Calculated properties

When Ir(cod)(Cp)* → Ir(cyclo[CCHCHCHCH])(cod)* + H* on Ir(100) (cod: 1,5-cyclooctadiene) is calculated with harmonic transition-state theory on optB88-vdW//rev-vdW-DF2 (remark: the same calculation in rev-vdW-DF2 missed its lab check on barriers), the log10 of the forward rate constant in s⁻¹ (200 °C) is 10.5, the log10 of the forward rate constant in s⁻¹ (300 °C) is 10.8, the log10 of the forward rate constant in s⁻¹ (400 °C) is 11.1 and the log10 of the reaction probability per collision from the gas (300 °C) is 0.0.
We ran ωB97M-V/SMD//B3LYP-D4 on the second transition state in the aqueous cleavage of the Si-O bond of SiF3-OAl(OH)3⁻ (a cluster model of a silicate of Al) by HF with H3O⁺ (3 further explicit waters, etchant at 1 mol/L, its parts already together, associative path; at this point: H transfer) and found that its Si-O Wiberg bond order (bond to the leaving group) is 0.62, its intrinsic atomic orbital charge on the central Si is 2.06 e and its intrinsic atomic orbital charge on the leaving O is -0.94 e.
We ran r2SCAN+rVV10 on the reaction O-H* + SiH3(NEt2) → O-SiH3* + HNEt2 (first ligand exchange) on α-cristobalite SiO2(101) with a single-silanol surface concentration of 4.9 × 10¹⁴ cm⁻² (1.63 nm² cell) and found that its H-N distance at the transition state (a bond that the reaction forms) is 1.04 Å, its Si-O distance at the transition state (a bond that the reaction forms) is 2.62 Å, its O-H distance at the transition state (a bond that the reaction breaks) is 1.78 Å and its Si-N distance at the transition state (a bond that the reaction breaks) is 1.84 Å.
When Zr-site W in monoclinic zirconium(IV) oxide in P21/c, no. 14 (charge +1, spin 1/2, about C1 symmetry, nucleus: Zr with 7 O at 2.04 to 2.27 Å, 3.33 Å from the atom with the most spin) is calculated with HSE06 (remark: hardly checked against measurements for such a metal; the isotropic part lacks core polarization), the axial ⁹¹Zr hyperfine coupling b (A∥ = a + 2b) is -0.57 MHz.
When a pair made of C-site P and a native C interstitial in 4H-carborundum (on the hexagonal site of C, net spin 0 μB at charge +1 and 1 μB at charge 0) is calculated with HSE06 + one-dimensional multiphonon theory (remark: may be a broken-symmetry spin state; it has rearranged away from the named sites; the carrier moves to other atoms on the way, and a lower barrier may exist; such values missed their lab check badly, and real capture can be far faster), the direct multiphonon capture cross-section at 300 K (hole capture at charge 0) is 8.9e-21 cm², the direct multiphonon capture cross-section at 150 K (hole capture at charge 0) is 7.7e-21 cm², the direct multiphonon capture cross-section at 450 K (hole capture at charge 0) is 1.5e-20 cm², the direct multiphonon capture coefficient at 300 K (hole capture at charge 0) is 8.1e-14 cm³/s and the activation energy of the capture cross-section near 300 K (hole capture at charge 0) is 0.02 eV.
We ran r2SCAN+rVV10//rev-vdW-DF2 on CF3CHCHC(CF3)O adsorbed on θ-CuAl2(101) (Al/Cu-terminated) (remark: the same calculation in rev-vdW-DF2 missed its lab check on binding energies; the surface itself rearranges) and found that its harmonic free energy of adsorption at 10 Pa (200 °C) is -1.04 eV, its harmonic free energy of adsorption at 10 Pa (300 °C) is -0.73 eV and its harmonic free energy of adsorption at 10 Pa (400 °C) is -0.43 eV.
We ran r2SCAN on HSE06 geometries on Hf on Ga's site next to a vacancy of Ga in beta-Ga2O3 in C2/m (charge 0, spin 1, on the Ga site with 4 O at a mean 1.84 Å and the Ga site with 4 O at a mean 1.84 Å, about C2h symmetry, nucleus: Ga with 4 O at 1.83 to 1.88 Å, 3.28 Å from the atom with the most spin, mean of 4 alike) and found that its quadrupole coupling eQVzz/h of ⁶⁹Ga is 14.9 MHz and its net spin on the atom (in its Voronoi cell) is -0.001 electrons.
We ran HSE06 on an As vacancy near the interface of Al2O3 on cation-terminated In0.5Ga0.5As(001) (2.0 Å into the In0.5Ga0.5As from interface 1, the upper cation-terminated (001) face of In0.5Ga0.5As against Al2O3, at a site bonded to 2 Ga + 2 In) (remark: one site in one model; a metastable level; this method missed its lab check) and found that its transition level above valence band of In0.5Ga0.5As (+3/+2) is 0.21 eV, its transition level below conduction band of In0.5Ga0.5As (+3/+2) is 0.31 eV, its transition level above valence band of amorphous Al2O3 (+3/+2) is 2.59 eV and its transition level below conduction band of amorphous Al2O3 (+3/+2) is 2.85 eV.
We ran r2SCAN ΔSCF on r2SCAN+rVV10 geometries on a Si atom (bonded to 4 O) of intact adsorbed Si(OEt)4 on fluorinated m-HfO2(-111) at a coverage of 18.3 F atoms nm⁻² (coverage 0.76 per nm²) (remark: its lab check passed, but had no case like this; the surface is metastable, as it has a lower form; a bond of the surface opens) and found that its core-level Si 2p3/2 binding energy (from the vacuum level of the adsorbate-free surface, calibrated to one measured line) is 109.71 eV.
When a pair made of substitutional Bi and substitutional Se in diamond cubic elemental silicon in Fd-3m, no. 227 (in its lowest form at each charge) is calculated with HSE06, the transition level above valence band (+1/0) is 0.99 eV, the pressure coefficient of the transition level's height above the valence band (+1/0) is -5 meV/GPa and the pressure coefficient of the transition level's depth below the conduction band (+1/0) is -12 meV/GPa.
We ran HISS on Ti-site Au in antiferrodistortive strontium titanium trioxide (net spin 0 μB at charge +1 and 1 μB at charge 0) (remark: one charge is never the lowest (negative U); depends on the cell's size; may include a distortion of the host itself; this method missed its lab check) and found that its transition level above valence band (+1/0) is 2.34 eV and its transition level below conduction band (+1/0) is 1.72 eV.
When a Ga atom (bonded to 5 O at 1.89 to 2.08 Å) in amorphous InGaZnO_x (In/Ga/Zn molar ratio 1/3/2) (defect-free, quenched sample 8) is calculated with r2SCAN (remark: such values missed their lab check; a learned potential made the glass), the quadrupole coupling C_Q of ⁷¹Ga is 11.0 MHz and the field-gradient asymmetry η is 0.88.
When the reaction O-H* + O-AlCl2* → (O)2AlCl* + HCl (later ligand exchange; following O-H* + AlCl3 → O-AlCl2* + HCl; the grafted Al is bonded to one O and two OH of the surface) on amorphous Ta2O5 with 4.7 OH per nm² (1.27 nm² cell) is calculated with ωB97M-V//r2SCAN+rVV10 (remark: not checked against measurements; one patch of a glass that a learned potential made), the reaction energy (to the separated products) is 1.43 eV, the reaction energy (to the adsorbed products, before desorption) is 1.14 eV and the desorption energy of the gaseous product is 0.29 eV.
We ran PBEsol ΔSCF on r2SCAN+rVV10 geometries on an N atom (in C8H21N3Ta; bonded to 2 H and Ta) of the adsorbed product of the step N-Ta(NtBu)(NEt2)2* + NH3 → N-Ta(NtBu)(NH2)(NEt2)* + HNEt2 (earlier: Ta(NtBu)(NEt2)3 binds at N-H and loses NEt2 as HNEt2) on β-Si3N4(0001) with 6.0 NH2 and 6.0 NH per nm² (coverage 0.67 per nm²) (remark: not checked against measurements; the product may have lower forms) and found that its core-level N 1s binding-energy shift (relative to N bonded to 3 H in gaseous NH3) is -2.98 eV.
We ran a mean-field microkinetic model on rev-vdW-DF2 (worse than guessing on published processes) on AB-type thermal ALD of Ru on Ru(10-11) (A = Ru(EtCp)2, B = N2H4) (doses: 10 Pa for 2 s then 100 Pa for 10 s, with 5 s purges) (remark: this model missed its lab check; the model has no sink for the precursor's carbon, so any that stays limits growth; self-limited growth) and found that its net Ru growth per cycle (400 °C) is 0.29 atoms/nm².
We ran r2SCAN+rVV10 on a surface Ag atom (bonded to 9 Ag, and to Ti of the adsorbate; 0.1 Å below the adsorbate-free surface's top heavy atom) beside the adsorbed product of the step TiCl4 → TiCl3* + Cl* on bare Ag(111) (coverage 0.87 per nm²) (remark: the product may have lower forms) and found that its shortest bond length Ag-Ag is 2.83 Å, its longest bond length Ag-Ag is 2.92 Å and its bond length Ag-Ti (to the adsorbate) is 2.70 Å.
We ran HSE06-D3(BJ) on r2SCAN+rVV10 geometries on the AbC BaC structure of the antiparallel (AP) bilayer with MgBr2 above ZrSe2 (sites lettered from the bottom, anions in capitals, strained to a common lattice) (remark: not checked against measurements) and found that its electrostatic potential step (vacuum above minus below) is 60.6 mV.
We ran HSE06//r2SCAN+rVV10 on Sn_1 on clean AlN(10-10) (remark: the same calculation in r2SCAN+rVV10 missed its lab check on barriers; assumes that the spin changes freely along the path) and found that its hopping diffusion barrier in the easiest direction is 0.276 eV and its hopping diffusion barrier in the second easiest direction is 1.407 eV.
We ran binary-encounter-Bethe (BEB) theory on G0W0 levels//ωB97X-D3(BJ) on gaseous GaMe2(StBu) (name: (tert-butanethiolato)dimethylgallium) (remark: not checked against measurements) and found that its total electron-impact ionization cross section at 10 eV is 0.338 Å², its total electron-impact ionization cross section at 12 eV is 1.44 Å², its total electron-impact ionization cross section at 15 eV is 4.21 Å², its total electron-impact ionization cross section at 20 eV is 10.2 Å², its total electron-impact ionization cross section at 30 eV is 18.4 Å² and its total electron-impact ionization cross section at 50 eV is 24.7 Å².
We ran DD-PBE0 on HSE06 geometries on a pair made of Al-site Ca and Al-site Zr in corundum (aluminum(III) oxide) (charge +1, spin 1/2, about C1 symmetry, nucleus: O with 4 Al at 1.87 to 2.19 Å and 1 O at 2.12 Å, with the most spin) and found that its isotropic ¹⁷O hyperfine coupling a is -66.2 MHz, its axial ¹⁷O hyperfine coupling b (A∥ = a + 2b) is -83.8 MHz, its quadrupole coupling eQVzz/h of ¹⁷O is -8.67 MHz and its net spin on the atom (in its Voronoi cell) is 0.506 electrons.
We ran ωB97M-V/SMD//B3LYP-D4 on the third intermediate in the aqueous cleavage of the Sn-O bond of Sn(CH3)(OH)2-OSn(OH)2CH3 (a cluster model of a tin-oxo resist) by HF2⁻ with NH4⁺ (3 further explicit waters, etchant at 1 mol/L, its parts already together, a path on which the metal first binds the new group; at this point: with the bond whole and a new group other than water on the metal) and found that its Sn-O Wiberg bond order (bond to the leaving group) is 0.38.
When an In atom (bonded to 6 O; 3.64 Å from the defect) at an O vacancy (charge +2; the missing O was bonded to 2 In and 2 Zn; nearest metals Zn at 1.9 Å, In at 1.9 Å, Zn at 2.0 Å, In at 2.5 Å and Zn at 3.0 Å) in amorphous indium-zinc oxide (1:2 In:Zn) is calculated with r2SCAN (remark: such values missed their lab check, which had only other elements; a learned potential made the glass), the quadrupole coupling C_Q of ¹¹⁵In is 170 MHz and the field-gradient asymmetry η is 0.60.
We ran rev-vdW-DF2//r2SCAN+rVV10 on the removal of one surface atom as GeBr4(g) on Ge(100)-(2×1), with one H on each dimer atom, after replacing 4.7 H per nm² by Br (1.28 nm² cell) (remark: not checked against measurements; an upper bound) and found that its removal energy (at the easiest site found, with any ligands taken from the surface) is 4.15 eV.
When the H interstitial near the amorphous HfO2/monolayer WSe2 interface (5.3 Å into the amorphous HfO2 from interface 1, bonded to 1 O at charge +1, bonded to 3 Hf at charge -1) is calculated with HSE06+D3(BJ) (remark: one site in one model; its depth differs with its charge; this method missed its lab check; includes rebonding), the mass-weighted displacement ΔQ between the charge states (+1/-1) is 14.3 amu^½ Å.
We ran PBEsol on Li on Ga's site in wurtzite GaN in P63mc (neutral, 2 unpaired electrons) (remark: from a small supercell, whose images affect the defect strongly; sensitive to a small gap between the defect's levels) and found that its on-site force constant of Li (softest direction) is 2.6 eV/Å², its on-site force constant of Li (intermediate direction) is 3.6 eV/Å² and its on-site force constant of Li (stiffest direction) is 5.4 eV/Å².
When an O atom (bonded to 2 In and 2 Ga; 3.99 Å from the defect) at an O vacancy (charge 0; the missing O was bonded to 3 Ga; nearest metals Ga at 1.9 Å, Ga at 2.2 Å, Ga at 2.4 Å, Ga at 2.6 Å and Ga at 3.9 Å) in amorphous indium-gallium oxide (1:5 In:Ga) is calculated with LAK on r2SCAN geometries (remark: such values missed their lab check; a learned potential made the glass), the quadrupole coupling C_Q of ¹⁷O is 1.86 MHz.
When the reaction HfHCpCl2* → HfCpCl2* + H* on Hf/N-terminated HfN(100) is calculated with optB88-vdW//rev-vdW-DF2 (remark: the same calculation in rev-vdW-DF2 missed its lab check), the activation barrier from the adsorbed reactant is 1.02 eV.
We ran RPBE on rescaled r2SCAN geometries on the Al-H pair (Al on Mo's site and interstitial H) in Mo in Im-3m (108-site supercell, 1.81 Å apart, sharing 2 host neighbours, H beside 3 Mo) (remark: not checked against measurements) and found that its binding energy (positive if they attract) is 0.024 eV.
When the reaction H* + H* → H2(g) (recombinative desorption) at two bonded surface atoms (In-H and N-H) on otherwise adsorbate-free InN(10-10) surface (1.61 nm² cell) is calculated with rev-vdW-DF2//r2SCAN+rVV10 (remark: not checked against measurements), the reaction energy (to the separated products) is 1.76 eV, the reaction energy (to the adsorbed products, before desorption) is 1.66 eV and the desorption energy of the gaseous product is 0.10 eV.
We ran r2SCAN on V migration by the vacancy mechanism in IrSi in Pnma (on Ir's site, paired with a vacancy of Ir, axes b < a < c) and found that its Bader charge of V (in the lowest state) is 1.14 e, its magnetic moment of V (in the lowest state) is 1.33 μB, its relaxation volume (in the lowest state) is -4.4 Å³, its shortest V-Si distance (in the lowest state) is 2.45 Å and its shortest V-Ir distance (in the lowest state) is 2.71 Å.
We ran r2SCAN ΔSCF on r2SCAN+rVV10 geometries on a surface Ti atom (bonded to 5 N, and to O of the adsorbate; level with the adsorbate-free surface's top heavy atom; one of 3 alike) beside the adsorbed product of the step Ti(OiPr)4 → Ti(OiPr)3* + OiPr* on bare, unpassivated (100) TiN (coverage 0.86 per nm²) (remark: its lab check passed, but had no case like this; not fully relaxed in its magnetic state; its calibration, in a metal, may not carry over; the product may have lower forms) and found that its core-level Ti 2p3/2 binding energy (from the Fermi level, calibrated to one measured line) is 454.97 eV.
When Ta-site Au in ditantalum carbide in P-3m1, no. 164 is calculated with r2SCAN (remark: not checked against measurements), the solution energy (against bulk Au and bulk Ta) is 3.61 eV.